Computed values

With r2SCAN meta-GGA, we obtain for CuTi3N (space group Cmcm, No. 63) a spectral reflectance R(λ) at 450 nm of 47 %, a spectral reflectance R(λ) at 550 nm of 50 %, a spectral reflectance R(λ) at 633 nm of 55 % and a spectral reflectance R(λ) at 650 nm of 57 %.
With r2SCAN+U, we obtain for Ba4MnRuO8 (space group Cmmm) an electron effective mass m* of 0.60 m0.